Simulation summary

- SiO2 layer on Si0.75Ge0.25(110) strained to match silicon in-plane, Si dangling bond (backed by three Si, a centre of the Pb family) near the interface, 0.9 Å into the Si0.75Ge0.25 from interface 1, total charge 0, reaction: Si• + H2S → Si-SH + H: HSE06 hybrid DFT (remark: one path at one site in one model; the bonds that change differ from those named; the released atom ends up bonded, not free; not checked against measurements) ETS − E(DB⁰) − E(H2S, gas) 1.20 eV